DFT results

Within optB86b-vdW, hexagonal CoCu (P6̄m2) is found to have a N(E) within ~0.2 eV of EF of 1.050 states/eV per atom, a mean carrier speed at the Fermi energy of 3.062 10⁵ m/s, a spin polarization around the Fermi energy of -67.32 % and a largest on-site spin moment of 1.568 Bohr magnetons.
Within DFT (PBE), the (010) surface of TaNbC2 (R-3m) (7.9 Å film) is found to have a N(E) within ~0.2 eV of EF of 0.475 states/eV per atom.
orthorhombic PtPdGeSi (Pmn2₁) was studied in DFT (PBEsol), where its N(E) within ~0.2 eV of EF equals 0.251 states/eV per atom.
Within rSCAN, Zn (Fm-3m) is found to have a N(E) within ~0.2 eV of EF of 0.297 states/eV per atom.
Within DFT (PBEsol), the (0001) face of D019 WIr₃ (d_slab = 4.4 Å) (remark: doubtful) is found to have a N(E) within ~0.2 eV of EF of 1.174 states/eV per atom.
The (11-20) surface of Ba2N (R-3m) (9.9 Å film) was studied in DFT-LDA, where its N(E) within ~0.2 eV of EF equals 0.394 states/eV per atom.
Within DFT (r2SCAN), the (010) face of orthorhombic WMo₄C₅ (Amm2) (d_slab = 7.2 Å) is found to have a N(E) within ~0.2 eV of EF of 0.407 states/eV per atom.
A slab model of the (101̄0) surface of ZrN (about 8 Å thick, with titanium in place of the outermost zirconium) was studied in DFT (PBE), where its N(E) within ~0.2 eV of EF equals 0.359 states/eV per atom.
Within DFT (PBEsol), the (100) face of MnP-type PtGe (Pnma) (d_slab = 11.5 Å) (remark: doubtful) is found to have a N(E) within ~0.2 eV of EF of 0.313 states/eV per atom.
Within DFT (PBEsol), the (112̄0) face of hexagonal WP (P6̄m2) (d_slab = 9.6 Å) is found to have a N(E) within ~0.2 eV of EF of 0.729 states/eV per atom.
The (111) face of L12 AuCu₃ (d_slab = 4.3 Å) was studied in DFT (PBE) (remark: doubtful: the k-mesh, or the interpolation on it, may be too coarse), where its N(E) within ~0.2 eV of EF equals 0.304 states/eV per atom.
Within DFT (PBEsol), the (110) face of cubic LiAg₂Ga (Fm3̄m) (d_slab = 6.8 Å) (remark: doubtful) is found to have a N(E) within ~0.2 eV of EF of 0.391 states/eV per atom.
Within DFT (r2SCAN), the (010) face of orthorhombic TiPtSi₂ (Pmc2₁) (d_slab = 4.7 Å) is found to have a N(E) within ~0.2 eV of EF of 0.636 states/eV per atom.
The (110) face of tetragonal RuIrSi₂ (P4/mmm) (d_slab = 19.0 Å) was studied in r²SCAN+SOC, where its N(E) within ~0.2 eV of EF equals 0.399 states/eV per atom.
The (100) surface of MnAs (Pnma) (5.4 Å film) was studied in DFT (PBEsol), where its N(E) within ~0.2 eV of EF equals 0.701 states/eV per atom, its spin polarization around the Fermi energy equals -17.80 % and its largest on-site spin moment equals 3.049 Bohr magnetons.
The (100) face of tetragonal AgCuIn₄ (I422) (d_slab = 10.2 Å) was studied in DFT (PBEsol) (remark: doubtful), where its N(E) within ~0.2 eV of EF equals 0.492 states/eV per atom.
The (100) face of D023 ZrAl₃ (I4/mmm) (d_slab = 4.0 Å) was studied in DFT (PBE), where its N(E) within ~0.2 eV of EF equals 0.671 states/eV per atom.
Within optB86b-vdW, the (110) face of CaF2-type PtAl₂ (d_slab = 10.4 Å) is found to have a N(E) within ~0.2 eV of EF of 0.453 states/eV per atom.
Within r²SCAN+D3(BJ)-ATM, a 2D sheet of monoclinic NbSnS₄ (P2/m) (1-layer-thick film) is found to have a N(E) within ~0.2 eV of EF of 0.447 states/eV per atom.
Within PBE+rVV10L, Ta2NbC3 (Immm) is found to have a N(E) within ~0.2 eV of EF of 0.321 states/eV per atom.
Within DFT (PBE), the (010) face of orthorhombic NbVP₂ (Imm2) (d_slab = 4.9 Å) is found to have a N(E) within ~0.2 eV of EF of 0.972 states/eV per atom.
Within optB88-vdW, tetragonal ScAg₂ (I4/mmm) is found to have a N(E) within ~0.2 eV of EF of 0.414 states/eV per atom and a mean carrier speed at the Fermi energy of 5.071 10⁵ m/s.
Within DFT-LDA, Heusler MnCo₂Si (remark: doubtful) is found to have a N(E) within ~0.2 eV of EF of 0.344 states/eV per atom, a mean carrier speed at the Fermi energy of 4.655 10⁵ m/s and a spin polarization around the Fermi energy of 66.52 %.
Within DFT (PBE), the (010) face of orthorhombic TiW₃ (Cmmm) (d_slab = 9.0 Å) (remark: doubtful) is found to have a N(E) within ~0.2 eV of EF of 0.949 states/eV per atom.